DFT results

## Co3P (tricobalt phosphide) (P4/nmm, tetragonal)
PBEsol results
remark: the magnetic order is undecided
magnetization M: 0.43 μB per atom

## LiC6 (P63/mmc)
r2SCAN results
magnetization M: 0.00 μB per atom

## Ti3SnC2 MAX phase (P63/mmc)
r2SCAN results
magnetization M: 0.00 μB per atom

## Al9O3N7 (R3m)
r2SCAN results
magnetization M: 0.00 μB per atom